Crystal & Case & Method & Remark & Se–Al nearest-neighbour bond length for charge 0 [angstrom] & off-centre displacement of the Se atom at charge 0 [angstrom] \\
\hline
sapphire (Al$_2$O$_3$) & Se-on-O substitution ($\mathrm{Se_{O}}$) & DFT-HSE06 & this charge state isn't settled & 2.15 & 0.15 \\